Calculations on the reaction CH3N(CH3)CHCN(CH3)CH3* + O* → CH3N(CH2)CHCN(CH3)CH3* + OH* on Co(0001) with harmonic transition-state theory on RPBE//rev-vdW-DF2 yield a log10 of the forward rate constant in s⁻¹ (200 °C, per site at unit coverages) of -1.1, a log10 of the forward rate constant in s⁻¹ (300 °C, per site at unit coverages) of 1.3, a log10 of the forward rate constant in s⁻¹ (400 °C, per site at unit coverages) of 3.0 and a log10 of the backward rate constant in s⁻¹ (300 °C, per site at unit coverages) of 3.5.
Calculations on the reaction SiF2N(CH3)2* → SiFN(CH3)2* + F* on Co/Si-terminated CoSi(100) with harmonic transition-state theory on r2SCAN+rVV10//rev-vdW-DF2 (remark: the same calculation in rev-vdW-DF2 missed its lab check on barriers; the slab's lower magnetic state isn't used) yield a log10 of the forward rate constant in s⁻¹ (200 °C) of 1.0, a log10 of the forward rate constant in s⁻¹ (300 °C) of 3.0, a log10 of the forward rate constant in s⁻¹ (400 °C) of 4.5 and a log10 of the backward rate constant in s⁻¹ (300 °C, per site at unit coverages) of 9.4.
With harmonic transition-state theory on r2SCAN+rVV10//rev-vdW-DF2, we obtain for the surface reaction cyclo[CH₂CH₂CH₂CH₂CH₂CH₂CH₂CH]* → cyclo[CH₂CH₂CH₂CH₂CH₂CH₂CHCH]* + H* on a θ-CuAl₂(001) surface terminated by Al (remark: the same calculation in rev-vdW-DF2 missed its lab check on barriers) a log10 of the forward rate constant in s⁻¹ (200 °C) of 2.8, a log10 of the forward rate constant in s⁻¹ (300 °C) of 4.6, a log10 of the forward rate constant in s⁻¹ (400 °C) of 5.9 and a log10 of the backward rate constant in s⁻¹ (300 °C, per site at unit coverages) of 4.4.
Calculations on the dissociation of adsorbed SiIN(CH₃)₂ into adsorbed N(CH₃)₂ and SiI on the Si-terminated NbSi₂(101̄2) surface with harmonic transition-state theory on optB88-vdW//rev-vdW-DF2 (remark: the same calculation in rev-vdW-DF2 missed its lab check on barriers) yield a log10 of the forward rate constant in s⁻¹ (200 °C) of 9.5, a log10 of the forward rate constant in s⁻¹ (300 °C) of 10.2 and a log10 of the forward rate constant in s⁻¹ (400 °C) of 10.7.
Calculations on the reaction Zr(CH3)(Cp)* → Zr(Cp)* + CH3* on Si-terminated ZrSi2(021) (axes c < a < b) with harmonic transition-state theory on rev-vdW-DF2 (remark: this method missed its lab check on barriers) yield a log10 of the forward rate constant in s⁻¹ (200 °C) of 11.2, a log10 of the forward rate constant in s⁻¹ (300 °C) of 11.5, a log10 of the forward rate constant in s⁻¹ (400 °C) of 11.7 and a log10 of the backward rate constant in s⁻¹ (300 °C, per site at unit coverages) of 1.5.
Calculations on the reaction cyclo[C(CH2)CHCHCHCH]* → cyclo[C(CH)CHCHCHCH]* + H* on Rh(111) with harmonic transition-state theory on rev-vdW-DF2 (remark: this method missed its lab check on barriers) yield a log10 of the forward rate constant in s⁻¹ (200 °C) of 4.2, a log10 of the forward rate constant in s⁻¹ (300 °C) of 5.7, a log10 of the forward rate constant in s⁻¹ (400 °C) of 6.8, a log10 of the backward rate constant in s⁻¹ (300 °C, per site at unit coverages) of 8.7 and a log10 of the reaction probability per collision from the gas (300 °C) of 0.0.
Calculations on the reaction Cu(C2H5)* + H* → Cu* + C2H6* on Cu(111) with harmonic transition-state theory on RPBE//rev-vdW-DF2 (remark: the saddle is only one stage's, and another may be higher; DFT didn't follow the whole path) yield a log10 of the forward rate constant in s⁻¹ (200 °C, per site at unit coverages) of 5.3, a log10 of the forward rate constant in s⁻¹ (300 °C, per site at unit coverages) of 6.7, a log10 of the forward rate constant in s⁻¹ (400 °C, per site at unit coverages) of 7.6 and a log10 of the backward rate constant in s⁻¹ (300 °C, per site at unit coverages) of 0.4.
Calculations on the reaction Ru(EtCp)(dmpd)* → Ru(dmpd)* + (EtCp)* on Ru(10-15) (dmpd: 2,4-dimethylpentadienyl) with harmonic transition-state theory on optB88-vdW//rev-vdW-DF2 (remark: the same calculation in rev-vdW-DF2 missed its lab check on barriers; DFT didn't follow the whole path; an earlier saddle may be higher) yield a log10 of the forward rate constant in s⁻¹ (200 °C) of 13.0, a log10 of the forward rate constant in s⁻¹ (300 °C) of 12.9, a log10 of the forward rate constant in s⁻¹ (400 °C) of 12.9, a log10 of the backward rate constant in s⁻¹ (300 °C, per site at unit coverages) of -1.6 and a log10 of the reaction probability per collision from the gas (300 °C) of 0.0.